Computed values

According to r2SCAN, hcp Ti (20-25)[1-210] symmetric tilt grain boundary (remark: not checked against measurements) has a perfect-crystal cleavage energy for the planes of the boundary of 4.18 J m⁻².